First-principles data

## Ta2KRbO6 (Fm-3m)
r2SCAN meta-GGA results
net spin moment: 0.00 μ_B/atom

## titanium dioxide (Cmcm)
r2SCAN+U results
net spin moment: 0.00 μ_B/atom

## GaInCuAgS4 (I-4)
r2SCAN+rVV10 results
net spin moment: 0.00 μ_B/atom

## Ta3P (I-42m)
r2SCAN+rVV10 results
net spin moment: 0.00 μ_B/atom

## Ac2TeSe (Fd-3m)
r2SCAN+rVV10 results
net spin moment: 0.00 μ_B/atom

## CaAs2O6 (P63/mcm)
r2SCAN meta-GGA results
net spin moment: 0.00 μ_B/atom

## orthorhombic kappa-gallium(III) oxide
HSE06 hybrid DFT results
net spin moment: 0.00 μ_B/atom

## Nb2Sc3C4 (R-3m)
r2SCAN meta-GGA results
net spin moment: 0.00 μ_B/atom

## IrSbP (P213)
r2SCAN+rVV10 results
net spin moment: 0.00 μ_B/atom

## Au5Os9Hf12 (Cmmm)
r2SCAN meta-GGA results
net spin moment: 0.00 μ_B/atom

## TaFeLaCaO6 (Pc)
r2SCAN+U results
net spin moment: 0.00 μ_B/atom

## Pd3AgO6 (Cmmm)
r2SCAN meta-GGA results
net spin moment: 0.08 μ_B/atom

## Ga16CON14 (P-4m2)
r2SCANh results
net spin moment: 0.00 μ_B/atom

## Pt4Cs (P63/mmc)
GGA-PBEsol results
net spin moment: 0.00 μ_B/atom

## Hf2CN4 (Immm)
r2SCAN meta-GGA results
net spin moment: 0.00 μ_B/atom

## Al2W5B4 (Immm)
r2SCAN meta-GGA results
net spin moment: 0.00 μ_B/atom

## RuNi4La (P-62m)
r2SCAN meta-GGA results
net spin moment: 0.22 μ_B/atom

## ReSrO4 (P21/c)
r2SCAN meta-GGA results
net spin moment: 0.00 μ_B/atom

## Mo2Nb2CrO14 (Cm)
r2SCAN+rVV10 results
net spin moment: 0.00 μ_B/atom

## Bi3KCs6F20 (Fmm2)
r2SCAN+rVV10 results
net spin moment: 0.00 μ_B/atom

## Al2Cd17Si6O32 (P-1)
r2SCAN meta-GGA results
net spin moment: 0.00 μ_B/atom

## BiInTi2 (P4/nmm)
r2SCAN meta-GGA results
net spin moment: 0.00 μ_B/atom

## kotulskite (PdTe) (P63/mmc)
r2SCAN+rVV10 results
net spin moment: 0.00 μ_B/atom

## CsTh4IrSi11 (P-6m2)
r2SCAN meta-GGA results
net spin moment: 0.00 μ_B/atom